{"formula": "silver(111) coating on TiSi-ended Mn5Si3-type pentatitanium trisilicide (0001)", "xc": "r²SCAN+rVV10", "reversible work per unit area to separate the interface into two free surfaces [J/m^2]": 2.33, "min(W_sep, 2γ_metal) [J/m^2]": 2.33, "wetting angle θ [°]": 28, "interface spacing [angstrom]": 2.19}
{"formula": "silver aluminum selenide (110) (I-42d) on top of silver gallium selenide (110) (I-42d), fit 3", "xc": "r²SCAN+rVV10", "reversible work per unit area to separate the interface into two free surfaces [J/m^2]": 0.50, "distance between the closest film and substrate atoms [angstrom]": 2.40, "potential energy step across the interfacial dipole layer [eV]": 0.06}
{"formula": "hafnium diselenide (0001) (P-3m1) on top of V2MoO8(010) (Cmm2)", "xc": "r²SCAN+rVV10", "work per unit area to separate the interface into two free surfaces [J/m^2]": 0.29, "shortest nearest-neighbor distance across the interface [angstrom]": 3.11, "dipole potential step across the interface [eV]": -0.71}
{"formula": "nickel(111) coating on rock salt-type strontium oxide (001)", "xc": "r²SCAN+rVV10", "remark": "this method failed a lab check: a work of adhesion's change between two substrates", "reversible work per unit area to separate the interface into two free surfaces [J/m^2]": 0.97, "min(W_sep, 2γ_metal) [J/m^2]": 0.97, "wetting angle θ [°]": 128}